We ran HSE06 on B1 lead sulphide and found that its calculated smallest direct gap is 1.009 eV. In experiments on PbS (Fm-3m), the smallest direct gap is 0.41 eV (rocksalt, 300 K, direct). We ran r2SCAN on the alpha-cadmium diphosphide (010) surface (5.5-Å-thick slab) and found that its electron affinity is 3.41 eV. When the gamma-tellurium(IV) oxide (010) surface (5.1-Å-thick slab) is calculated with SevenNet-0+D3(BJ) (machine-learned potential), the surface energy is 0.55 J/m2. When tetragonal WSe3 (tungsten triselenide) (space group P4/ncc) is calculated with GFN1-xTB (tight binding) (remark: doubtful: it relaxed to a cell whose proportions differ from the given one's by over 8%), the volume is 25.9 Å³/atom. We ran r2SCAN on Ag at the Ti position (site 3 of 3) in trigonal Ti3Ta3Al2C4 (space group P3m1) (16.7% Ag doping) and found that its density of states within about 0.4 eV of the Fermi level is 0.329 states/eV per atom. We ran r²SCAN+D4 on a sheet of BiSb3Se2Te4 (space group Cm) (2 layers) (remark: doubtful) and found that its ionization energy is 4.85 eV. When the rhombohedral Al2PAs (11-20) surface (space group R3m) (7.9-Å-thick slab) is calculated with PBE, the electron affinity is 4.27 eV. When rhombohedral In2ScGaO6 (space group R3) is calculated with r2SCAN, the mean electron mass is 0.31 m_e. When the (010) surface of Zn2SSe (space group Pmc21) (20.5 Å film) is calculated with PBE, the electron affinity is 4.12 eV. We ran HSE06@PBE on monoclinic Ge3Si5 (space group Pm) and found that its calculated widest gap near the Fermi level is 0.985 eV and its calculated gap between filled and empty levels is 0.985 eV. We ran SevenNet-0 (machine-learned potential) on a neutral Te antisite on the Zn site in monoclinic Hg2ZnTeS2 (space group Cm) (vs. pure elements, 30 atoms/cell) and found that its defect formation energy is 1.70 eV. We ran PBEsol on monoclinic Li3Zn2SbO6 (space group C2/m) and found that its calculated band gap is 2.67 eV. When the (100) surface of anatase-type ZrO2 (space group I41/amd) (8.1 Å film) is calculated with HSE06@PBE, the electron affinity is 2.23 eV. Experiment gives ZrO2 (phase not stated) an electron affinity of 2.07 eV. When the tetragonal Cr2In (110) surface (space group I4/mmm) (4.3-Å-thick slab) is calculated with r2SCAN, the surface energy is 1.37 J/m2. We ran LDA on Ga3P2Sb (space group P3m1) and found that its energy of formation is -0.24 eV/atom. When the β-tungsten silicide (0001) surface (11.1-Å-thick slab) is calculated with PW91 (remark: doubtful: it includes the strain energy of another functional's geometry), the surface energy is 1.85 J/m2.